Simulation summary

compound; case; functional; Ga-N bond distance (bond to the leaving group) [Å]; imaginary frequency magnitude [cm^-1]; forming Ga–O bond distance [Å]; ∠(forming bond, bond to LG) [degrees]
the first transition state in the aqueous cleavage of the Ga-N bond of GaF2(H2O)-NHGa(OH)2(H2O) (a cluster model of GaN) by H2O2 (keeping its O-O bond); "3 further explicit waters, etchant at 1 mol/L, a path on which the metal first binds the new group; at this point: 2 Ga-O bonds form and H transfer"; B3LYP-D4/C-PCM; 1.967; 73; 2.750; 74